DFT results

4H-SiC (P63mc), C on Si's site next to a vacancy of Si, 4H polytype, charge -2, spin 1, on the hexagonal site of Si and the quasi-cubic site of Si, about C1 symmetry / DD-PBE0 on HSE06 geometries / spin population summed over all C atoms: 1.92 electrons / spin population summed over all Si atoms: 0.08 electrons